{"formula": "Mo3FeLiRb2O12", "sg": "Pnma, #62", "xc": "r2SCAN+U", "splitting between the top valence band and the next same-spin band [eV]": 0.00}
{"formula": "Y12Pd6In", "sg": "Im-3", "xc": "DFT-r2SCAN", "remark": "metallic, and in good metals electrons carry most of the heat", "B/G": 2.54, "longitudinal sound velocity v_L [km/s]": 3.96, "shear-wave speed c_s [km/s]": 2.01, "v_m [km/s]": 2.25, "θ_D [K]": 226, "amorphous limit of the lattice thermal conductivity [W m-1 K-1]": 0.50}